First-principles data

crystal & case & functional & remark & EB(In 3d5/2) − EB(substrate In 3d5/2) [eV] \\
\hline
bare a-InGaZnO4 & surface In atom (bonded to 4 O, and to F of the adsorbate; 1.2 Å below the adsorbate-free surface's top heavy atom) beside reacted ClF3 (split into ClF2 (on In and O) and F (on Zn)), surface coverage 0.86 nm⁻² & PBEsol ΔSCF on r2SCAN+rVV10 geometries & its lab check passed, but had no case like this; one small patch, and a learned potential made the glass; other products may be lower & 0.75 \\
pristine bixbyite-type In2O3(111) & surface In atom (bonded to 5 O, and to O of the adsorbate; 1.2 Å below the adsorbate-free surface's top heavy atom; one of 2 alike) beside reacted acetic acid (split into C2H3O2 (on In) and H (on O)), surface coverage 0.56 nm⁻² & HSE06 ΔSCF on r2SCAN+rVV10 geometries & other products may be lower & 0.18 \\